DFT results

an O vacancy near the interface of Al2O3 on Ge(001), 3.4 Å into the amorphous Al2O3 from interface 2, the lower (001) face of Ge against Al2O3, at a site bonded to 3 Al | HSE06 (remark: one site in one model) | total spin moment in charge state +1: 1 Bohr magnetons | shortest Al–Al internuclear distance across the vacancy with defect charge q = +1: 3.68 Å | highest Hirshfeld atomic spin density, on Al, q = +1: 0.43 Bohr magnetons
gaseous RuClBr⁻, quartet, anion of: bromochlororuthenium | ωB97X-D3(BJ) | zero-point vibrational energy: 0.042 eV
gas-phase reaction Mo(CO)5 + B(OH)(OSiH3)2 → MoH(OB(OSiH3)2)(CO)5, second reactant: a molecular model of boron's hydroxyl; surface modeled: silica | PBE0-D3(BJ)//ωB97X-D3(BJ) (remark: not checked against measurements; the product's new H bridges the metal and a ligand's carbon) | Δ_rH(298 K): 32.7 kJ/mol
pristine Cu(111), reaction Ru(EtCp)2 → C14H17Ru* + H* (by C-H scission; Ru(EtCp)2 = bis(ethylcyclopentadienyl)ruthenium) at a full inhibitor layer of methanethiol (bound by MeSH → CH3S* + ½ H2; 6.1 per nm²), surface cell area 1.48 nm² | r2SCAN+rVV10 (remark: not checked against measurements; an unconfirmed saddle) | ΔE‡ relative to the separated reactants: 1.55 eV | activation energy from the adsorbed state: 2.30 eV | ΔE_TS, inhibited minus uninhibited surface, each at its best site: 1.59 eV
gaseous RuF3(OH)⁻, quartet, anion of: trifluoro(hydroxo)ruthenium | ωB97X-D3(BJ) | zero-point vibrational energy: 0.527 eV | lowest normal-mode frequency (harmonic): 116 1/cm | highest harmonic vibrational frequency: 3864 1/cm
5-atom W cluster on the bare, p(2×2)-reconstructed Si(100) surface with buckled dimers, lowest-energy structure found, unreacted with the surface | r2SCAN+rVV10 (remark: this method missed its lab check; an atom lies within the surface; a larger cell may hold a lower, longer shape; rests on an intact structure that is metastable against reacting with the surface; the flat form isn't level) | energy per metal atom referenced to the bulk phase of the metal: 2.02 eV | binding energy per atom relative to free atoms (positive = bound): 6.34 eV | energy to split into supported clusters of 3 and 2 atoms: 1.29 eV
In₃AlAs₄ (P4̄3m), substitutional sulfur on the arsenic site, ordered alloy, chemical potentials referenced to the elemental phases | rev-vdW-DF2 with HSE06 band edges (remark: not checked against measurements) | defect formation energy with E_F halfway between the VBM and CBM: -0.85 eV | most stable charge state with the Fermi level at midgap: 1 e
Zn,O-codoped wurtzite Al₀.₆₇Sc₀.₃₃N with 8.33% of the cation sites occupied by Zn and 8.33% of the anion sites by O, fully relaxed, single Al₂₈Sc₁₆Zn₄N₄₄O₄ SQS, single domain | PBEsol (remark: not checked against measurements) | elastic stiffness constant C11: 284 GPa | elastic stiffness constant C12: 153 GPa | elastic stiffness constant C13: 127 GPa | elastic stiffness constant C33: 164 GPa | elastic stiffness constant C44: 94 GPa
GaN, interstitial rhodium atom, spin-polarized, total moment 0 μB at charge state +3 and 1 μB at charge state +2 | HISS (remark: such values missed their lab check) | energy released on relaxing charge state +3 from the equilibrium geometry of charge state +2 to its own: 0.89 eV | dimensionless Huang–Rhys coupling constant S for the defect relaxing in charge state +3 from its charge +2 geometry: 21 | ħΩ (charge +3, +3/+2 configuration coordinate): 39 meV | energy released on relaxing charge state +2 from the equilibrium geometry of charge state +3 to its own: 0.92 eV | dimensionless Huang–Rhys coupling constant S for the defect relaxing in charge state +2 from its charge +3 geometry: 22 | ħΩ (charge +2, +3/+2 configuration coordinate): 39 meV
gas-phase reaction AlH2(OMe) → AlH + MeOH | ωB97M(2)//PBE0-D3(BJ) (remark: not checked against measurements) | enthalpy of activation at 298 K (one step): 299.7 kJ/mol
gaseous CrO2Cl2, name: dichlorodioxochromium | ωB97X-D3(BJ) | zero-point vibrational energy: 0.288 eV | lowest normal-mode frequency (harmonic): 144 1/cm | highest harmonic vibrational frequency: 1168 1/cm
interstitial O at the coincidence interface of Al-terminated θ-CuAl2(001) with TiN(001), most stable interstitial site, one solute atom per 0.72 nm², matched at 1:4 surface cells, rotated by 0°, TiN strained by 0.3% and 0.3% | r2SCAN (remark: not checked against measurements; an idealized interface, with no sites tried inside the TiN) | segregation energy relative to an interstitial site in bulk CuAl₂ (negative = favourable): -0.26 eV